DFT results

PBE+D3(BJ) run on Sb2S3 [C2/m] finished: mean spacing of neighbouring layers = 8.930 Å
r²SCAN+D3(BJ) run on tolbachite (CuCl2) [C2/m] finished: mean spacing of neighbouring layers = 5.729 Å
PBE+D3(BJ) run on HfTaSe4 [P2/m] finished: mean spacing of neighbouring layers = 6.089 Å
PBE+D3(BJ) run on NbWS3Se [Cm] finished: mean spacing of neighbouring layers = 5.968 Å